the reaction CH3C(C)CH2* → CH3C(C)CH* + H* on Ru(10-15) by RPBE//rev-vdW-DF2 => forward barrier Ea,fwd, referenced to the adsorbed reactant 0.27 eV
reaction Mo((CH3)3CN)2(N(CH3)2)2* → Mo((CH3)3CN)2(N(CH3)2)* + N(CH3)2* on Mo(110) precovered with 4.6 O per nm², periodic surface cell of 1.75 square nanometres by r²SCAN+rVV10//rev-vdW-DF2 (remark: the same calculation in rev-vdW-DF2 missed its lab check on clean surfaces' barriers) => forward barrier Ea,fwd, referenced to the adsorbed reactant 0.61 eV, ETS − E(gas-phase reactant) -4.11 eV, transition-state energy relative to that on the clean surface, both referenced to the gas phase 0.43 eV